Calculated properties

Task: estimate the PET-OMAD-S (machine-learned potential) result for BaCaSi4 (P2/m).
Answer: lowest optical phonon at the zone centre (negative if imaginary) 106.5 cm⁻¹

Q: What does PW91 give for hexagonal diamond Si (P63/mmc) (-0.5% uniaxial strain along [1-100])?
A: The lowest optical phonon at the zone centre (negative if imaginary) is 103.4 cm⁻¹.

Task: estimate the MACE-MPA-0 (machine-learned potential) result for Sn2Zn3SSe4 (Cm).
Answer: lowest optical phonon at the zone centre (negative if imaginary) -132.3 cm⁻¹

Q: What does SevenNet-l3i5 (machine-learned potential) give for hcp Zn (P63/mmc) (+1.5% biaxial strain in the (11-20) plane)?
A: The lowest optical phonon at the zone centre (negative if imaginary) is 50.33 cm⁻¹.